{"formula": "orthorhombic Ca₂PdPtAu₂Al₄", "sg": "Amm2", "xc": "DFT (r2SCAN)", "mean density of states in a window of roughly ±0.2 eV centred on E_F [states/eV per atom]": 0.472}
{"formula": "hexagonal CoWAs₂", "sg": "P6₃/mmc", "case": "using the CoWP₂ cell parameters", "xc": "DFT-LDA", "mean density of states in a window of roughly ±0.2 eV centred on E_F [states/eV per atom]": 0.417}
{"formula": "1T-niobium disulfide", "sg": "P-3m1", "xc": "GFN1-xTB (tight binding)", "mean density of states in a window of roughly ±0.2 eV centred on E_F [states/eV per atom]": 1.105, "mean magnitude of the group velocity on the Fermi surface [10⁵ m/s]": 2.083}
{"formula": "tetragonal Cu₃Ag", "sg": "I4/mmm", "case": "using the Cu₃In cell parameters", "xc": "hybrid DFT (HSE06)", "mean density of states in a window of roughly ±0.2 eV centred on E_F [states/eV per atom]": 0.272}
{"formula": "Nb4InSnC2", "sg": "P-6m2", "xc": "WC", "mean density of states in a window of roughly ±0.2 eV centred on E_F [states/eV per atom]": 0.493}
{"formula": "cubic Ti₃Ge", "sg": "Pm-3n", "xc": "hybrid DFT (HSE06)", "mean density of states in a window of roughly ±0.2 eV centred on E_F [states/eV per atom]": 0.868}
{"formula": "trigonal Cu₂Ga₂Sn", "sg": "P-3m1", "case": "using the Rh₂Ga₂Sn cell parameters", "xc": "hybrid DFT (HSE06)", "mean density of states in a window of roughly ±0.2 eV centred on E_F [states/eV per atom]": 0.264}
{"formula": "tetragonal CaPdMg₆", "sg": "P4/mmm", "xc": "hybrid DFT (HSE06)", "mean density of states in a window of roughly ±0.2 eV centred on E_F [states/eV per atom]": 0.449}
{"formula": "trigonal MoNi₃Si₅", "sg": "P3m1", "xc": "DFT-LDA", "mean density of states in a window of roughly ±0.2 eV centred on E_F [states/eV per atom]": 0.381}
{"formula": "monoclinic Cu₂ZnSnSTe₃", "sg": "Cm", "xc": "DFT (PBEsol)", "mean density of states in a window of roughly ±0.2 eV centred on E_F [states/eV per atom]": 0.086}
{"formula": "monoclinic NiPtAu₂Ag₄", "sg": "Pm", "case": "(001) biaxial strain, ε = +1.5%", "xc": "DFT (PBEsol)", "mean density of states in a window of roughly ±0.2 eV centred on E_F [states/eV per atom]": 0.485, "strain energy [meV/atom]": 5.450, "half-trace of the in-plane stress tensor (compression negative) [GPa]": 3.533}
{"formula": "Co3Ni", "sg": "I4/mmm", "xc": "DFT (r2SCAN)", "mean density of states in a window of roughly ±0.2 eV centred on E_F [states/eV per atom]": 0.743, "spin polarization P close to the Fermi level [%]": -66.92, "highest spin magnetic moment among all atomic sites [μ_B]": 2.015}
{"formula": "trigonal Nb₃S₅Se", "sg": "P3m1", "xc": "r2SCAN+D3(BJ)", "mean density of states in a window of roughly ±0.2 eV centred on E_F [states/eV per atom]": 0.925}
{"formula": "orthorhombic AlNb₂Mo", "sg": "Immm", "xc": "r2SCAN+rVV10", "mean density of states in a window of roughly ±0.2 eV centred on E_F [states/eV per atom]": 0.769, "mean magnitude of the group velocity on the Fermi surface [10⁵ m/s]": 3.202}
{"formula": "tetragonal VCu", "sg": "P4/mmm", "xc": "WC", "mean density of states in a window of roughly ±0.2 eV centred on E_F [states/eV per atom]": 1.098, "mean magnitude of the group velocity on the Fermi surface [10⁵ m/s]": 4.028}
{"formula": "orthorhombic Zr₂In", "sg": "Cmcm", "case": "using the Ti₂In cell parameters", "xc": "hybrid DFT (HSE06)", "mean density of states in a window of roughly ±0.2 eV centred on E_F [states/eV per atom]": 0.559}